First-principles data

crystal & case & theory & remark & ⁷¹Ga NMR quadrupolar coupling parameter C_Q [MHz] \\
\hline
a-InGaZnO$_{4}$ (low density, 5.53 g/cc) & Ga atom (bonded to 4 O; 2.00 Å from the defect) at an O vacancy (charge +2; the missing O was bonded to 1 In, 1 Ga and 1 Zn; nearest metals Ga at 2.0 Å, Zn at 2.1 Å, In at 2.3 Å, Ga at 2.6 Å and Ga at 3.3 Å) & LAK on r2SCAN geometries & such values missed their lab check; a learned potential made the glass; includes a lasting rearrangement of the glass & -14.8 \\